Crystal	Space group	Case	Functional	Remark	Result
Ga3Cu3Rh	P6_3/m, hexagonal	-	DFT-HSE06	-	N(E) within ~0.4 eV of EF 0.288 states/eV per atom
Ni6ScSi6	P-31m, trigonal	copper at the nickel position, site fraction 1/18	SG4	-	N(E) within ~0.4 eV of EF 0.493 states/eV per atom
ordered TiW0.5Mo0.5Se4	Imm2, orthorhombic	antimony at the selenium position (site 3 of 4), site fraction 1/16	TM	-	N(E) within ~0.4 eV of EF 0.341 states/eV per atom
Ga2FeZr6	P-62m, hexagonal	-	DFT-PBEsol	doubtful: the average over energy may be far from the value at the Fermi level itself, and can even change the other way	N(E) within ~0.4 eV of EF 1.058 states/eV per atom
CaPt3Cu2	P6/mmm	-	DFT-HSE06	-	N(E) within ~0.4 eV of EF 0.318 states/eV per atom
Mg4Ca3Ge4	C2/m, monoclinic	zinc at the germanium position (6-fold site), site fraction 1/12	DFT-HSE06	-	N(E) within ~0.4 eV of EF 0.196 states/eV per atom
In3MoZr4	P4/mmm, tetragonal	neutral vacant zirconium site (12-fold site), 32-atom supercell	r²SCAN+D3(BJ)	-	N(E) within ~0.4 eV of EF 0.537 states/eV per atom
V2Co2Zn	P4/mbm	neutral Zn vacancy, 30-atom cell	HSE12	-	N(E) within ~0.4 eV of EF 0.345 states/eV per atom
Al3NiRh2TiHf2	Amm2, orthorhombic	germanium at the aluminum position (10-fold site), site fraction 1/9	vdW-DF	-	N(E) within ~0.4 eV of EF 0.492 states/eV per atom
HfNi2B2	I4/mmm	neutral Ni vacancy, 25-atom cell	DFT-PBEsol	-	N(E) within ~0.4 eV of EF 0.548 states/eV per atom
AuPt9Nb2	P4/mmm, tetragonal	tantalum at the niobium position, site fraction 1/8	DFT-HSE06	-	N(E) within ~0.4 eV of EF 0.349 states/eV per atom
Co2MnGe	Fm-3m, cubic	palladium at the germanium position, site fraction 1/8	AM05	-	N(E) within ~0.4 eV of EF 0.630 states/eV per atom; near-EF spin polarization 36.43 %; cell spin magnetic moment 37.21 μ_B; largest local magnetic moment (spin contribution) 2.831 μ_B
Al3RuZr3Ge2	P31m, trigonal	gallium at the germanium position, site fraction 1/6	DFT-HSE06	-	N(E) within ~0.4 eV of EF 0.383 states/eV per atom
Rh5MoV4	P4/mmm, tetragonal	titanium at the vanadium position (site 1 of 2), 12.5% Ti-doped	DFT-HSE06	-	N(E) within ~0.4 eV of EF 0.782 states/eV per atom
AlCu2CaS4	I-42m, tetragonal	neutral vacant aluminum site, 32-atom supercell	r²SCAN+D3(BJ)-ATM	-	N(E) within ~0.4 eV of EF 0.464 states/eV per atom
Ga4N2PAs	Pm	neutral Ga-on-As antisite, 32-atom cell	HISS	-	N(E) within ~0.4 eV of EF 0.057 states/eV per atom
Bi3Ni2CoLa9	P-3m1, trigonal	-	DFT-r2SCAN	-	N(E) within ~0.4 eV of EF 0.993 states/eV per atom
PdPt2Ta	Pmmn, orthorhombic	tungsten at the tantalum position, site fraction 1/8	r²SCAN+SOC	-	N(E) within ~0.4 eV of EF 0.452 states/eV per atom
Ta2BaNaO6	Cmmm, orthorhombic	neutral vacant tantalum site, 30-atom supercell	DFT-HSE06	-	N(E) within ~0.4 eV of EF 0.479 states/eV per atom
Al3FeSi2	I4cm, tetragonal	-	DFT-r2SCAN	-	N(E) within ~0.4 eV of EF 0.224 states/eV per atom
Al2ScLa	Fm-3m, cubic	neutral vacant aluminum site, 64-atom supercell	r²SCAN+SOC	-	N(E) within ~0.4 eV of EF 0.502 states/eV per atom
Y3GaO	Pm-3m	neutral Y vacancy, 40-atom cell	DFT-PBEsol	-	N(E) within ~0.4 eV of EF 0.518 states/eV per atom
Co2MgP2	I4/mmm, tetragonal	-	vdW-DF2	-	N(E) within ~0.4 eV of EF 0.568 states/eV per atom
InPt4Y2Ge3	C222, orthorhombic	gallium at the germanium position (8-fold site), site fraction 1/9	DFT-r2SCAN	-	N(E) within ~0.4 eV of EF 0.511 states/eV per atom
Zr3Ge2	P4/mbm	Hf substituting for Zr (4-fold site), 1 in 18	HSE03	-	N(E) within ~0.4 eV of EF 0.622 states/eV per atom
Mn2Fe3Pt2Ni3	P4mm	Au substituting for Ni (site 2 of 3), 16.7% Au	DFT (LDA)	not the ground state	N(E) within ~0.4 eV of EF 1.177 states/eV per atom; near-EF spin polarization -31.14 %; cell spin magnetic moment 34.78 μ_B; largest local magnetic moment (spin contribution) 3.347 μ_B
TcLiF6	Fm-3m, cubic	neutral vacant fluorine site, 32-atom supercell	DFT-r2SCAN	doubtful: the average over energy may be far from the value at the Fermi level itself, and can even change the other way	N(E) within ~0.4 eV of EF 1.006 states/eV per atom
Y2Rh3Sn5	P21	Al substituting for Sn (site 5 of 5), 1 in 20	DFT-PBEsol	-	N(E) within ~0.4 eV of EF 0.441 states/eV per atom
Ga8Ag3Y3	C2/m, monoclinic	lutetium at the yttrium position (17-fold site), site fraction 1/6	r²SCAN+SOC	-	N(E) within ~0.4 eV of EF 0.263 states/eV per atom
Ni3TiCa2As4	C222, orthorhombic	silicon at the arsenic position (site 3 of 3), site fraction 1/12	DFT-HSE06	doubtful: the average over energy may be far from the value at the Fermi level itself, and can even change the other way	N(E) within ~0.4 eV of EF 0.296 states/eV per atom
Cu4NiCo7	P3m1, trigonal	palladium at the cobalt position (site 4 of 7), 14.3% Pd-doped	HISS	doubtful: the cell isn't fully relaxed	N(E) within ~0.4 eV of EF 0.275 states/eV per atom; near-EF spin polarization -19.75 %; cell spin magnetic moment 12.99 μ_B; largest local magnetic moment (spin contribution) 2.234 μ_B
ordered RuGe0.25Si0.75	P4/mmm, tetragonal	gallium at the germanium position, site fraction 1/4	HISS	-	N(E) within ~0.4 eV of EF 0.113 states/eV per atom